Simulation summary

[PBE0-D3(BJ)//ωB97X-D3(BJ)] the gas-phase dissociative ionization e⁻ + PtO3 → PtO2⁺ + O + 2 e⁻ (remark: not checked against measurements): 0 K thermochemical threshold energy = 13.98 eV
[HISS] O vacancy with 2 added H atoms near the amorphous Al₂O₃/amorphous InGa₃Zn₂O₈ interface, d_int = 5.2 Å (in a-Al₂O₃, from interface #1) (remark: one site in one model; a metastable level in HSE06; the same calculation in HSE06 missed its lab check): +1/0 trap level above the valence band edge of amorphous InGa₃Zn₂O₈ = 2.65 eV
[GGA-PBEsol] Zr₅Sn₃C [P6₃/mcm], r2SCAN lattice parameters and atomic positions: ρ₀λ product along a (constant mean free path approximation) = 32.1 ×10⁻¹⁶ Ω m², ρλ along the c axis at constant λ = 11.8 ×10⁻¹⁶ Ω m², ρλ product (constant mean free path, from the direction-averaged conductivity) = 20.4 ×10⁻¹⁶ Ω m²
[rev-vdW-DF2//r2SCAN+rVV10] otherwise clean mixed-dimer InP(001)-(2×4) surface, reaction Cl* → Cl(g) (desorption of a radical) at a surface In atom, next to an unterminated P atom, 2.77 nm² supercell (remark: not checked against measurements): desorption energy = 2.78 eV
[r2SCAN-D4//ωB97X-D3(BJ)] the gas-phase insertion Ni(tmeda)Cl2 + SiH2 → Ni(SiH2Cl)(tmeda)Cl, tmeda: tetramethylethylenediamine (remark: the same calculation in ωB97M-V missed its lab check on transition metals' reaction enthalpies): heat of reaction ΔH at 298 K = -253.6 kJ mol⁻¹
[transition-state theory on RPBE with r2SCAN+rVV10's prefactor] Ru monomer on Mo(110) with a quarter of the first-layer atoms replaced by Ge (remark: not checked against measurements; the added element's arrangement is assumed; the prefactor is assumed, and may be tenfold off): adatom-surface atom exchange rate per path at 25 °C = 120000 s⁻¹, adatom-surface atom exchange rate per path at 100 °C = 3.2e+06 s⁻¹, adatom-surface atom exchange rate per path at 250 °C = 1.4e+08 s⁻¹, adatom-surface atom exchange rate per path at 400 °C = 1.1e+09 s⁻¹
[GGA-PBEsol] NbSi₂ [P6₂22], silicon atoms randomly occupying niobium lattice sites, 3.2 defects per 100 lattice sites, i.e. 10% of the Nb sublattice (remark: many defects may have changed form on relaxing): electronic density of states at the Fermi energy, N(EF) = 0.34 states/(eV atom)
[one-shot HSE06 on r2SCAN+rVV10 orbitals and geometries] a free-standing (0001) film of 10 cation layers cut from layered hexagonal (P63/mmc) GaN, indexed on a 3.3 × 3.3 × 4.7 Å cell, bare (remark: not checked against measurements): surface energy per unit area (mean of both faces) = 0.3 J m⁻², energy relative to bulk wurtzite (P63mc) = 532.6 meV per cation, energy of the crystal that it was cut from relative to the bulk wurtzite (P63mc) phase = 494.8 meV per cation